Calculated properties

Y3O (yttrium oxide) (R-3c) was studied in r²SCAN, where its theoretical density equals 5.04 g/cm³, its energy relative to competing phases equals 99 meV per atom, its E_coh equals 5.31 eV/atom and its DOS at E_F equals 0.81 per eV per atom.

tetragonal YC2 was studied in r²SCAN, where its theoretical density equals 4.49 g/cm³, its E_coh equals 6.81 eV/atom and its DOS at E_F equals 0.247 per eV per atom. Experiment gives it a density of 4.528 g/cm³ (CaC2 type) and a cohesive energy of 6.81 eV per atom (tetragonal, atomization energy from thermochemical data at 298 K).

W2IrB2 (Immm) was studied in r²SCAN+rVV10, where its theoretical density equals 17.19 g/cm³, its energy relative to competing phases equals 58 meV per atom, its E_coh equals 7.73 eV/atom and its DOS at E_F equals 0.36 per eV per atom.

Within r²SCAN, cubic BAs (F-43m) is found to have a theoretical density of 5.20 g/cm³ and an E_coh of 4.63 eV/atom. In the lab, it shows a density of 5.22 g/cm³ (zincblende, 300 K).

Within r²SCAN, Ba5Rh2Pd2Ge4H5F (I-4m2) is found to have a theoretical density of 5.91 g/cm³, an energy relative to competing phases of 46 meV per atom, an E_coh of 3.98 eV/atom and a DOS at E_F of 0.35 per eV per atom.

Within r²SCAN, Cu9Cd3GeSb3Se13 (R3) is found to have a theoretical density of 5.92 g/cm³, an energy relative to competing phases of 40 meV per atom and an E_coh of 3.16 eV/atom.

Within r²SCAN, LiNi6O7 (lithium nickel oxide) (C2/m) is found to have a theoretical density of 6.36 g/cm³, an energy relative to competing phases of 25 meV per atom, an E_coh of 4.78 eV/atom and a DOS at E_F of 0.66 per eV per atom.

Within r²SCAN, the Ac-Pd compound Ac3Pd4 (R-3) is found to have a theoretical density of 10.19 g/cm³, an energy relative to competing phases of 19 meV per atom, an E_coh of 4.68 eV/atom and a DOS at E_F of 0.49 per eV per atom.

Within r²SCAN+rVV10, ZnIn2TeS3 (P2/m) is found to have a theoretical density of 4.85 g/cm³, an energy relative to competing phases of 44 meV per atom and an E_coh of 3.38 eV/atom.

the Pa-Mn compound PaMn2 (Fd-3m) was studied in r²SCAN, where its theoretical density equals 11.47 g/cm³, its energy relative to competing phases equals -22 meV per atom, its E_coh equals 4.30 eV/atom and its DOS at E_F equals 0.75 per eV per atom.

Within r²SCAN+rVV10, PbSe4 (P212121) is found to have a theoretical density of 6.04 g/cm³, an energy relative to competing phases of 40 meV per atom and an E_coh of 3.01 eV/atom.

Within r²SCAN+U, MgTiTeO6 (P42nm) is found to have a theoretical density of 5.05 g/cm³ and an energy relative to competing phases of -20 meV per atom.

Within r²SCAN+rVV10, Sc5Te4Se (I4/mmm) is found to have a theoretical density of 5.56 g/cm³, an energy relative to competing phases of 75 meV per atom, an E_coh of 4.78 eV/atom and a DOS at E_F of 0.65 per eV per atom.

CaBeGe (calcium beryllium germanide) (I41md) was studied in r²SCAN, where its theoretical density equals 3.51 g/cm³, its energy relative to competing phases equals 85 meV per atom, its E_coh equals 3.68 eV/atom and its DOS at E_F equals 0.32 per eV per atom.

CaSiTeO6 (P-31c) was studied in r²SCAN, where its theoretical density equals 4.55 g/cm³, its energy relative to competing phases equals 8 meV per atom and its E_coh equals 5.20 eV/atom.

Within r²SCAN, TiIr2Zn (Fm-3m) is found to have a theoretical density of 14.70 g/cm³, an energy relative to competing phases of -113 meV per atom, an E_coh of 5.88 eV/atom and a DOS at E_F of 0.08 per eV per atom.

Within r²SCAN, Li2CuSb (lithium copper antimonide) (F-43m) is found to have a theoretical density of 5.30 g/cm³, an energy relative to competing phases of 33 meV per atom and an E_coh of 2.87 eV/atom.

Within r²SCAN, Cu3In8GaSe14 (copper indium gallium selenide) (P1) is found to have a theoretical density of 5.29 g/cm³, an energy relative to competing phases of 22 meV per atom and an E_coh of 3.27 eV/atom.

Ta3W2B12 (tantalum tungsten boride) (Immm) was studied in r²SCAN, where its theoretical density equals 11.09 g/cm³, its energy relative to competing phases equals 60 meV per atom, its E_coh equals 7.21 eV/atom and its DOS at E_F equals 0.22 per eV per atom.

Within r²SCAN+rVV10, Sn2Sb (R-3m) is found to have a theoretical density of 5.90 g/cm³, an energy relative to competing phases of 30 meV per atom, an E_coh of 3.22 eV/atom and a DOS at E_F of 0.09 per eV per atom.

Within r²SCAN+rVV10, BeBr2 (beryllium bromide) (P42/nmc) is found to have a theoretical density of 3.95 g/cm³, an energy relative to competing phases of 18 meV per atom and an E_coh of 3.40 eV/atom. In experiments on BeBr2 (Ibam), the cohesive energy is 3.13 eV per atom (heats of formation). In experiments on BeBr2 (orthorhombic, Ibam), the density is 3.465 g/cm³ (298 K).

Within r²SCAN, AcAl2N3 (actinium aluminum nitride) (Cmc21) is found to have a theoretical density of 6.57 g/cm³, an energy relative to competing phases of 36 meV per atom and an E_coh of 5.69 eV/atom.

Within r²SCAN+rVV10, ZnBe3Se4 (zinc beryllium selenide) (Pmn21) is found to have a theoretical density of 4.63 g/cm³, an energy relative to competing phases of 16 meV per atom and an E_coh of 3.92 eV/atom.

ordered InSe0.25S0.75 (Cc) was studied in r²SCAN+rVV10, where its theoretical density equals 5.27 g/cm³, its energy relative to competing phases equals 17 meV per atom and its E_coh equals 3.48 eV/atom.